First-principles data

| compound | space group | method | largest atomic moment [μB] | magnetisation [T] | lead of parallel spins over the best other order [meV per magnetic atom] |
|---|---|---|---|---|---|
| CuZrSbO5 | Cc | r²SCAN+rVV10 | 0.62 | 0.00 | -45 |